| crystal | system | method | remark | C_Q(⁶⁷Zn) [MHz] | quadrupole asymmetry parameter η |
|---|---|---|---|---|---|
| InGaZnO4 (amorphous, low density, 5.24 g/cm³) | Zn atom (bonded to 4 O; to 5 O without the defect; 3.84 Å from the defect) at an O vacancy (charge +2; the missing O was bonded to 2 In and 1 Zn; nearest metals In at 2.0 Å, In at 2.1 Å, Zn at 2.3 Å, Ga at 3.1 Å and Zn at 3.2 Å) | r2SCAN | such values missed their lab check; a learned potential made the glass; includes a lasting rearrangement of the glass | -28.7 | 0.78 |